First-principles data

W6Mo in Fmmm, uniaxial [010] strain of +1.5%, laterally clamped by EAM (force field) => strain energy 5.528 meV atom⁻¹, uniaxial normal stress (compression negative) 7.346 GPa
MgCdF4 in Cmmm, -3% equibiaxial strain in (010) by PET-OMAD-S (machine-learned potential) => lowest zone-center optical phonon frequency (negative if imaginary) -89.26 1/cm
YLaSi2O7 in C2 by MACE-MPA-0 (machine-learned potential) (remark: without LO-TO splitting) => top zone-centre optical mode 982 1/cm
beta-NiAl by DFT-PBEsol => Debye temperature Θ_D from the average sound velocity 525.7 K
TiMn3O6 in R3 by DFT-PBE => conduction-band effective mass 3.52 m_0
MgB2H8 in P-3m1 by PBE+D3(BJ) => lowest zone-center optical phonon frequency (negative if imaginary) -324.0 1/cm, one-third of the trace of the high-frequency dielectric tensor 2.702, polarization-averaged long-wavelength refractive index 1.644, birefringence n_∥ − n_⊥ relative to the optic axis -0.043
CdSnO2 in P4/nmm by HSE06@PBE => calculated direct band gap 1.827 eV
IrRhAl2 in P4/mmm, (001) biaxial strain, ε_∥ = +2%, ε_⊥ = 0 by DFT-r2SCAN => lowest zone-center optical phonon frequency (negative if imaginary) 117.0 1/cm
Ga2NP in R3m, under uniaxial strain of -2.4% in the [0001] direction by MACE-MPA-0 (machine-learned potential) => strain energy 3.448 meV atom⁻¹, uniaxial normal stress (compression negative) -2.827 GPa
MoSi2-type OsAl2, -0.8% equibiaxial strain in (001) by PET-OMAD-S (machine-learned potential) => average volume per atom 13.7 Å^3/atom
Pb2Si3C4Ge in R3m by PET-MAD-S 1.6 (machine-learned potential) (remark: doubtful: it includes the strain energy of another functional's geometry) => ΔE_f 0.47 eV atom⁻¹
Mg2SiO4 in I4/mmm by GW (G₀W₀@PBE) => calculated direct band gap 6.522 eV [measured: Mg2SiO4 (forsterite, olivine, Pnma): band gap 8.8 eV (approximate)]
VTaO4 in I41md, +1% equibiaxial strain in (001) by PET-OMat-S (machine-learned potential) => strain energy 2.574 meV atom⁻¹, mean biaxial stress (tension positive) 3.535 GPa
KLiBi2O6 in R32 by SevenNet-l3i5 (machine-learned potential) (remark: without LO-TO splitting) => top zone-centre optical mode 641 1/cm
Mg6O5S in P2/m, -2.25% uniaxial strain along [010] by DFT (LDA) (remark: doubtful) => hole effective mass (harmonic mean over directions) 0.516 m_0
NdMn2Ge9 in C2/c by DFT-PBE => average volume per atom 19.5 Å^3/atom
VSTe in P-3m1, cell parameters taken from MoSTe by DFT (LDA) => average DOS within approximately ±0.2 eV of the Fermi level 1.058 states/eV per atom, spin polarization near the Fermi level -4.61 %, maximum local spin moment 0.203 μB
SnPtS2Se2 in C2/m by HSE03 => calculated direct band gap 1.497 eV
Sr2Fe2O5 in P4/mmm by DFT-HSE06 => net magnetization 0.89 μB/atom
YScAl2N4 in Pmm2, -1% biaxial strain in the (001) plane by HSE03 => calculated direct band gap 1.726 eV
Cu3HgC in Pm-3m by MACE-MPA-0 (machine-learned potential) => average volume per atom 12.8 Å^3/atom
RuGe in P63/mmc, starting from the NiAs-type structure by DFT-r2SCAN => average volume per atom 15.4 Å^3/atom
GeSi7C8 in P3m1 by GFN1-xTB (tight binding) => hole effective mass (harmonic mean over directions) 1.042 m_0
Pb6C5Ge in P3m1 by r²SCAN+rVV10 => average DOS within approximately ±0.4 eV of the Fermi level 0.206 states/eV per atom